Calculated properties

AM05+SOC predicts that monoclinic Ni₂PtCo₃FeMn (space group P2/m) (remark: doubtful: it includes the strain energy of another functional's geometry) has a mixing energy relative to Fe₂Co₃PtNi₂ and Mn₂Co₃PtNi₂ in the Cmmm structure of 3.487 meV/atom.